DFT results

With HSE06, we obtain for Ca2Ga2Se2S3 (space group P-3m1, No. 164) a calculated least direct gap of 1.87 eV and a calculated band gap with spin-orbit coupling of 1.84 eV. With r2SCAN, we obtain for Ba2ZrH8 (space group Pnma, No. 62) a nearest neighbours (Zr–H) of 1.99 Å and a nearest neighbours (Ba–H) of 2.65 Å. With r²SCAN+U, we obtain for CaMnF4 (space group P4/nbm, No. 125) a field gradient Vzz (Ca) of 0.36 ×10²¹ V/m², a field gradient's asymmetry (Ca) of 0.00, a quadrupole coupling size (Ca) of 0.356 MHz, a highest NQR line (Ca) of 0.076 MHz, a field gradient Vzz (Mn) of -2.02 ×10²¹ V/m² and a field gradient's asymmetry (Mn) of 0.00. With r2SCAN, we obtain for Ca3Zr2O7 (space group Cmcm, No. 63) a gap slope with pressure of 9.4 meV/GPa, a calculated gap slope with log volume of -1.37 eV, a calculated least direct gap slope with log volume of -1.37 eV and a hydrostatic bulk modulus of 145 GPa. Calculations on HfZr14Ti (space group Amm2, No. 38) with r2SCAN yield a sizes of spin moments (with spin-orbit coupling, Ti) of 0.89 μB and a net spin moment (with spin-orbit coupling) of 0.92 μB per formula unit. With r2SCAN, we obtain for Na2Cu2B12O21 (space group C2/c, No. 15) a log moment slope with log volume of 0.03 and a hydrostatic bulk modulus of 29.8 GPa. With r2SCAN, we obtain for NbRhIrPt (space group Pmmm) an electrons per atom (filled shells, Pt 5d) of 8.8 and a band centre from the Fermi level (filled shells, Pt 5d) of -4.44 eV. With r2SCAN, we obtain for Ni9IrGa2 (space group P4/mmm, No. 123) a reflectance (450 nm) of 63 %, a reflectance (550 nm) of 67 %, a reflectance (633 nm) of 68 % and a reflectance (650 nm) of 68 %.